Calculated properties

Formula & Symmetry & Case & Functional & Remark & Result \\
\hline
MgZn2SSe2 (100) & No. 44 & film thickness 9.9 Å & HSE06 & - & calculated band gap 3.2 eV \\
Ba2LaRhO6 & No. 225 & Cl atom occupying an O lattice site, 1/18 substitution & PBEsol & doubtful: two programs disagree under PBEsol & electronic density of states near the Fermi level (within about 0.4 eV) 0.424 states/eV per atom; electron spin polarization in an energy window around EF -48.49 %; net magnetic moment of the simulation cell (spin only) 4.996 μ_B \\
PdNi5 & P-62m & (10-10) surface, 11.3 Å film & MEAM (force field) & - & surface energy σ 1.9 J/m^2 \\
YNi3Zn2 & No. 65 & - & HSE12s & - & electronic density of states near the Fermi level (within about 0.4 eV) 0.426 states/eV per atom \\